First-principles data

| Formula | Case | Functional | Remark | ΔE_elec of the adduct intermediate Int3 vs. separated reactants [kJ/mol] | Electronic energy of the fourth transition state relative to the separated reactants (Si-N breaks and H transfer) [kJ/mol] | Electronic energy change from the isolated reactants to the product complex [kJ/mol] |
|---|---|---|---|---|---|---|
| HF₂⁻-induced splitting of SiF₃-N(CH₃)SiH₃ (SiCN model cluster) at its Si–N bond under aqueous conditions | 3 added explicit waters, c(etchant) = 1 mol/L, along the associative path | ωB97M-V/SMD//B3LYP-D4 | this method missed its lab check | -133.0 | -100.4 | -133.5 |